Q: What does DFT-PBEsol give for orthorhombic ordered Al0.5In0.5N [Pmc2_1]?
A: The cell volume per atom is 12.8 Å3/atom.